First-principles data

FePtNi2 intermetallic (space group Pmmm, No. 47), (110) facet, 4.2 Å slab by PBE -> mean NN distance 2.471 angstrom, slab thickness between the outermost nuclei 2.224 angstrom, minimum atomic pair distance r_min 2.437 angstrom
Pt3In2 intermetallic (space group P6_3/mmc, No. 194), (0001) facet, 13.7 Å slab by PBEsol -> mean NN distance 2.715 angstrom, slab thickness between the outermost nuclei 11.60 angstrom, minimum atomic pair distance r_min 2.683 angstrom
(001) CsSeO4 surface (space group I4_1/amd, No. 141), 10.9 Å slab by PBEsol -> mean NN distance 1.894 angstrom, slab thickness between the outermost nuclei 9.095 angstrom, minimum atomic pair distance r_min 1.657 angstrom
(10-10) Nb2CO surface (space group R-3m, No. 166), 4.6 Å slab by PBE -> mean NN distance 2.061 angstrom, slab thickness between the outermost nuclei 3.271 angstrom, minimum atomic pair distance r_min 1.964 angstrom
InGaTe2 (space group R-3m), (11-20) surface, 6.3 Å film by PBEsol -> mean NN distance 2.806 angstrom, slab thickness between the outermost nuclei 5.349 angstrom
BiSbTe3 (space group C2/m, No. 12), 2D form, 2 ML by r2SCAN+D3(BJ) -> mean NN distance 3.040 angstrom, vertical height h between the lowest and highest atoms 17.95 angstrom, average interlayer spacing 10.46 angstrom
ZrSnS4 (zirconium tin sulfide) (space group C2/m, No. 12), 2D form, 3 ML by PBE+D3(BJ) -> mean NN distance 2.555 angstrom, vertical height h between the lowest and highest atoms 14.57 angstrom, average interlayer spacing 5.808 angstrom
Hf2ZrC3 (hafnium zirconium carbide) (space group P-3m1, No. 164), (10-10) facet, 8.5 Å slab by PBEsol -> mean NN distance 2.183 angstrom, slab thickness between the outermost nuclei 7.138 angstrom, minimum atomic pair distance r_min 2.116 angstrom
CoCu intermetallic (space group C2/m, No. 12), (100) facet, 16.4 Å slab by PBE -> mean NN distance 2.439 angstrom, slab thickness between the outermost nuclei 14.53 angstrom, minimum atomic pair distance r_min 2.379 angstrom
(110) Mg2SO surface (space group P4/mmm, No. 123), 9.7 Å slab by PBE -> mean NN distance 2.239 angstrom, slab thickness between the outermost nuclei 7.991 angstrom, minimum atomic pair distance r_min 2.027 angstrom
In3GaSe3S, sheet by PBEsol -> mean NN distance 2.513 angstrom, vertical height h between the lowest and highest atoms 5.382 angstrom, a-axis length 7.764 angstrom, length of lattice vector b 13.47 angstrom, average distance from Se to its 3 nearest neighbors 2.589 angstrom, average distance from S to its 3 nearest neighbors 2.494 angstrom
(010) B4N3P surface (space group Cm, No. 8), 5.5 Å slab by r2SCAN (remark: doubtful: the cells may differ in a second way, such as a distortion that only some of them made, so their differences needn't come from the stated change) -> mean NN distance 1.478 angstrom, slab thickness between the outermost nuclei 7.573 angstrom, minimum atomic pair distance r_min 1.408 angstrom
LaRu2P2 (lanthanum ruthenium phosphide) (space group I4/mmm, No. 139), (101) facet, 7.5 Å slab by PBEsol -> mean NN distance 2.455 angstrom, slab thickness between the outermost nuclei 6.409 angstrom, minimum atomic pair distance r_min 2.258 angstrom
(100) ordered W0.5Mo0.5 surface (space group Cmmm, No. 65), 7.9 Å slab by PBEsol -> mean NN distance 2.641 angstrom, slab thickness between the outermost nuclei 6.040 angstrom, minimum atomic pair distance r_min 2.607 angstrom
(010) ordered Na0.5Li0.5TiO2 surface (space group C2/m, No. 12), 7.3 Å slab by PBEsol -> mean NN distance 1.984 angstrom, slab thickness between the outermost nuclei 6.472 angstrom, minimum atomic pair distance r_min 1.872 angstrom
Ga, (0001) film, about 12 Å thick, with In for the outermost Ga by PBEsol -> mean NN distance 2.681 angstrom, vertical height h between the lowest and highest atoms 11.11 angstrom, separation between a replacement atom and the closest atom in the rest of the thin film 2.918 angstrom
(10-10) Ga3PAs2 surface (space group P6_3mc, No. 186), 6.8 Å slab by PBEsol -> mean NN distance 2.365 angstrom, slab thickness between the outermost nuclei 5.173 angstrom, minimum atomic pair distance r_min 2.262 angstrom
BiSbSTe2 (space group R3m, No. 160), 2D form, 2 ML by PBE+D3(BJ) -> mean NN distance 2.963 angstrom, vertical height h between the lowest and highest atoms 16.70 angstrom, average interlayer spacing 9.752 angstrom
(100) In3As2Sb surface (space group Imm2, No. 44), 6.7 Å slab by PBE -> mean NN distance 2.706 angstrom, slab thickness between the outermost nuclei 5.199 angstrom, minimum atomic pair distance r_min 2.656 angstrom
(111) vacancy-ordered double perovskite Rb2TiCl6 surface (space group Fm-3m, No. 225), 11.4 Å slab by PBEsol -> mean NN distance 2.576 angstrom, slab thickness between the outermost nuclei 8.468 angstrom, minimum atomic pair distance r_min 2.324 angstrom
(001) rutile HfO2 surface (space group P4_2/mnm, No. 136), 6.4 Å slab by LDA -> mean NN distance 1.930 angstrom, slab thickness between the outermost nuclei 4.897 angstrom, minimum atomic pair distance r_min 1.908 angstrom
InI (space group Cmcm), (010) surface, 12.5 Å film by PBEsol -> mean NN distance 3.191 angstrom, slab thickness between the outermost nuclei 9.876 angstrom, minimum atomic pair distance r_min 3.168 angstrom
AuTlSe2 (space group I-4m2), (100) surface, 9.1 Å film by r2SCAN -> mean NN distance 2.647 angstrom, slab thickness between the outermost nuclei 9.263 angstrom, minimum atomic pair distance r_min 2.342 angstrom
(001) tetragonal BaO2 surface, 3.4 Å slab by r2SCAN -> mean NN distance 1.933 angstrom, slab thickness between the outermost nuclei 1.500 angstrom, minimum atomic pair distance r_min 1.501 angstrom
(11-20) ordered Ga0.6Al0.4P surface (space group R3m, No. 160), 5.8 Å slab by PBE -> mean NN distance 2.357 angstrom, slab thickness between the outermost nuclei 4.312 angstrom, minimum atomic pair distance r_min 2.337 angstrom
FeCoPt (space group Imm2), (100) surface, 5.3 Å film by PBEsol -> mean NN distance 2.440 angstrom, slab thickness between the outermost nuclei 3.813 angstrom, minimum atomic pair distance r_min 2.398 angstrom
HfPtGe2 (hafnium platinum germanide) (space group Pmn2_1, No. 31), (100) facet, 5.7 Å slab by PBEsol -> mean NN distance 2.591 angstrom, slab thickness between the outermost nuclei 4.440 angstrom, minimum atomic pair distance r_min 2.404 angstrom
(11-20) PbCdSSe surface (space group R3m, No. 160), 4.0 Å slab by PBEsol -> mean NN distance 2.577 angstrom, slab thickness between the outermost nuclei 2.195 angstrom, minimum atomic pair distance r_min 2.511 angstrom
InAlZnO4 (indium aluminum zinc oxide) (space group R3m, No. 160), (11-20) facet, 4.9 Å slab by PBE -> mean NN distance 1.904 angstrom, slab thickness between the outermost nuclei 3.545 angstrom, minimum atomic pair distance r_min 1.764 angstrom
NaLuS2 (space group R-3m), (11-20) surface, 5.8 Å film by r2SCAN -> mean NN distance 2.642 angstrom, slab thickness between the outermost nuclei 3.958 angstrom, minimum atomic pair distance r_min 2.544 angstrom
(11-20) CuZnSSe surface (space group P3m1, No. 156), 3.8 Å slab by PBE -> mean NN distance 2.233 angstrom, slab thickness between the outermost nuclei 2.588 angstrom, minimum atomic pair distance r_min 2.198 angstrom
PbSnS2 (space group C2/m), (100) surface, 8.2 Å film by PBEsol -> mean NN distance 2.646 angstrom, slab thickness between the outermost nuclei 6.461 angstrom, minimum atomic pair distance r_min 2.605 angstrom